First-principles data

r2SCAN meta-GGA predicts that silver vanadium phosphorus oxide (Ag2VO2(PO4)) (space group C2/m) has a density of 5.36 g/cm3, a decomposition energy ΔEd (compound minus competing phases) of -9 meV per atom and a cohesion energy of 4.90 eV atom⁻¹. r2SCAN meta-GGA predicts that the (20-1) surface of B-gadolinia has a surface formation energy of 0.87 J/m2. r2SCAN meta-GGA gives B2La3N3Ni2 (space group I4/mmm) a formation energy from the elements of -1.15 eV atom⁻¹. r2SCAN meta-GGA predicts that AgBaScTe3 (space group Cmcm) has an incompressibility of 40 GPa. an optimally tuned hybrid with r2SCAN's spin-orbit coupling predicts that antimony thiophosphate (SbPS4) (space group P-1) has a calculated Eg of 3.15 eV. r2SCAN+rVV10 gives the (010) surface of CaB2C6 (space group Fmm2) a surface formation energy of 1.11 J/m2. r2SCAN+rVV10 predicts that BaO3Zn2 (space group Immm) has a conduction-band density of states effective mass of 0.33 m0, a density of states effective mass of holes mdh of 2.89 m0, a smallest splitting between the lowest and next conduction bands near the conduction band minimum of 2.02 eV, a m*e along the lightest axis of 0.31 m0, an electron effective mass in the heaviest direction of 0.39 m0 and an energy of the lowest opposite-spin conduction state above the conduction band minimum of 0.00 eV. r2SCAN+rVV10 predicts that the (221) surface of BeGeAsP (space group Cc) has a surface formation energy of 1.23 J/m2. r2SCAN+U gives Fe4O9Ti2 (space group Cc) a magnetic moment of 0.00 μB/atom. r2SCAN+rVV10 predicts that AgGaMg2S4 (space group Pmn21) has a magnetic moment of 0.00 μB/atom. r2SCAN meta-GGA gives CuHoMg (space group P-62m) a density of 6.72 g/cm3 and a N(EF) of 0.726 per eV per atom. r2SCAN meta-GGA predicts that Ag2S3 (space group Fdd2) has a volume of 23.6 Å^3/atom. RPA, on RPBE's structures predicts that the (010) surface of Dy2Ni2Tl (space group Cmmm) has a RPA adsorption energy of CO of -1.81 eV. r2SCAN meta-GGA predicts that the (0001) surface of Zn2FeCr3O8 (space group R-3m) has an adsorption energy of intact NH3 (r²SCAN) of -1.39 eV. r2SCAN+rVV10 gives As7In24OsTe24 (space group Cm) a magnetic moment of 0.00 μB/atom. r2SCAN meta-GGA gives In2MgNd3 (space group P-3m1) a shear modulus of 25 GPa and a modulus of elasticity of 65 GPa. r2SCAN meta-GGA predicts that the (001) surface of As2OTi6 (space group C2/m) (slab: large) has a fluorine adsorption energy calculated with the r²SCAN functional of -3.108 eV. the study of a defect in HSE06 (with r2SCAN+rVV10's lattice and size correction) predicts that Ti on the Bi site in bismuth disulfide (BiS2) (space group C2/m) has a HSE06 donor charge transition level below the conduction band minimum of 1.05 eV, an EA − E_VBM of the defect (HSE06) of 1.26 eV and a distance of the deepest charge transition level from the closer band edge, calculated with HSE06 of 0.67 eV. r2SCAN meta-GGA predicts that Cu2HfSn (space group Fm-3m) has a shear modulus of 30 GPa and a modulus of elasticity of 85 GPa. r2SCAN, without spin-orbit coupling, over all directions predicts that cubic zinc sulphide has a conduction-band effective mass of 0.20 m0. In experiments on ZnS (F-43m), the electron mass is 0.3 m_e (zincblende, 298 K). r2SCAN meta-GGA gives layered perovskite BaIn2La2O7 a magnetic moment of 0.00 μB/atom. HSE06 hybrid DFT gives Be2Ge2AsP3 (space group C2) a calculated minimum direct band gap of 1.81 eV and a calculated SOC-corrected band gap of 1.44 eV. HSE06 hybrid DFT predicts that CsScSe3Zn (space group Cmcm) has a calculated Eg of 2.60 eV. r2SCAN meta-GGA predicts that the (011) surface of Ni3SmZn9 (space group C2/m) (no spin) has a surface formation energy of 1.39 J/m2.